| compound | system | theory | remark | zero-field polarization along the film normal for the mid-film geometry [μC cm⁻²] |
|---|---|---|---|---|
| a shorted capacitor of tetragonal (P4mm) KNbO3 (001) between TiN(001) electrodes | 17 cation planes thick, ending in NbO2, rock-salt TiN strained to fit the film, abrupt single-domain model | r2SCAN+rVV10 | not checked against measurements; the electrode is strained by up to 6.0%; carriers spilled into the film in r2SCAN+rVV10, so barriers and fields reflect a pinned band edge, not the interface | 32.5 |